Computed values

1. In8AlGaP4Sb6 [C2, #5]: r2SCAN+D3(BJ) (remark: doubtful: it includes the strain energy of another functional's geometry) mixing enthalpy with respect to Imm2 In4AlP2Sb3 and Imm2 In4GaP2Sb3 0.256 meV/atom